DFT results

formula; symmetry; case; functional; remark; result
monoclinic As2Se3; P21/c; interstitial Mg, with the pure elements as reservoirs; HSE06 hybrid DFT; "a lower state may be missing; not checked against measurements"; "defect formation energy E^f for a mid-gap Fermi level -1.11 eV; defect charge state q (EF at midgap) 2 e; formation energy (charge +2, Fermi level at VBM) -3.17 eV"
monoclinic ZrO2; -; interstitial Mo (Mo_i), with the pure elements as reservoirs; rev-vdW-DF2 with HSE06 band edges; "a lower state may be missing; an unsure finite-size correction; not checked against measurements"; "defect formation energy E^f for a mid-gap Fermi level 3.14 eV; defect charge state q (EF at midgap) 3 e"
zinc-blende BP; F-43m; Ti on B's site, with the pure elements as reservoirs; r2SCAN with HSE06 band edges; "not converged with the cell's size; not checked against measurements"; "defect formation energy E^f for a mid-gap Fermi level 3.72 eV; defect charge state q (EF at midgap) 1 e"
B-Ta2O5; C2/c, No. 15; Cl-for-O substitution (Cl_O), on the 4e site with 2 Ta neighbours at a mean 1.91 Å, with the pure elements as reservoirs; r2SCAN with HSE06 band edges; "not converged with the cell's size; not checked against measurements"; "defect formation energy E^f for a mid-gap Fermi level 1.99 eV; defect charge state q (EF at midgap) 1 e"
anatase TiO2; I41/amd, No. 141; interstitial Cl (Cl_i), with the pure elements as reservoirs; r2SCAN with HSE06 band edges; "a lower state may be missing; not checked against measurements"; "defect formation energy E^f for a mid-gap Fermi level 3.55 eV; defect charge state q (EF at midgap) 1 e"
rhombohedral Sb2Te3; -; Ru-for-Sb substitution (Ru_Sb), with the pure elements as reservoirs; HSE06 hybrid DFT; "an unsure finite-size correction; a hybrid suits this metal reservoir poorly; not checked against measurements"; "defect formation energy E^f for a mid-gap Fermi level -0.27 eV; defect charge state q (EF at midgap) -1 e; formation energy (charge -1, Fermi level at VBM) -0.06 eV"
zinc-blende AlP; F-43m, No. 216; Cr-for-Al substitution (Cr_Al), with the pure elements as reservoirs; HSE06 hybrid DFT; "a hybrid suits this metal reservoir poorly; not checked against measurements"; "defect formation energy E^f for a mid-gap Fermi level 1.93 eV; defect charge state q (EF at midgap) 0.00 e; formation energy (charge +1, Fermi level at VBM) 1.40 eV; formation energy (charge 0, Fermi level at VBM) 1.93 eV; formation energy (charge -1, Fermi level at VBM) 3.32 eV"
normal spinel MgAl2O4; -; In-for-Mg substitution (In_Mg), with the pure elements as reservoirs; HSE06 hybrid DFT; not checked against measurements; "defect formation energy E^f for a mid-gap Fermi level 3.60 eV; defect charge state q (EF at midgap) 1 e; formation energy (charge +1, Fermi level at VBM) 0.01 eV; formation energy (charge 0, Fermi level at VBM) 5.87 eV; formation energy (charge -1, Fermi level at VBM) 12.31 eV"
corundum-type Ga2O3; -; In-for-Ga substitution (In_Ga), with the pure elements as reservoirs; r2SCAN with HSE06 band edges; not checked against measurements; "defect formation energy E^f for a mid-gap Fermi level 1.14 eV; defect charge state q (EF at midgap) 0.00 e"
tetragonal PbTiO3; P4mm; P on O's site, on the 1b site with 1 Ti neighbours at a mean 1.76 Å, with the pure elements as reservoirs; HSE06 hybrid DFT; "an unsure finite-size correction; a lower state may be missing; not checked against measurements"; "defect formation energy E^f for a mid-gap Fermi level 4.57 eV; defect charge state q (EF at midgap) 7 e; formation energy (charge +7, Fermi level at VBM) -6.45 eV"
ZrSiO4; I41/amd, No. 141; F-for-O substitution (F_O), with the pure elements as reservoirs; r2SCAN with HSE06 band edges; not checked against measurements; "defect formation energy E^f for a mid-gap Fermi level -0.02 eV; defect charge state q (EF at midgap) 1 e"
cubic Dy2O3; -; interstitial F (F_i), with the pure elements as reservoirs; rev-vdW-DF2 with HSE06 band edges; "a lower state may be missing; the guest's 4f shell is frozen; not checked against measurements"; "defect formation energy E^f for a mid-gap Fermi level -3.46 eV; defect charge state q (EF at midgap) -1 e"